Simulation summary

Formula	Space group	System	experimental value	Method	Remark	Result
(11-20) AlInPAs surface	R3m	d_slab = 8.1 Å	-	PBE	doubtful: it includes the strain energy of another functional's geometry	specific surface energy 0.51 J m⁻²
tetragonal WSi2	-	-	formation enthalpy -22.2 kcal/mol (298 K, listed as formation energy)	PBEsol	-	formation enthalpy -0.45 eV atom⁻¹
Al2InP2As	Imm2	-	-	HSE06	-	theoretical band-gap energy 2.00 eV
(11-20) Sn2GeSi surface	R3m	H-terminated 6.4 Å slab	-	LDA	-	CBM depth below vacuum 3.44 eV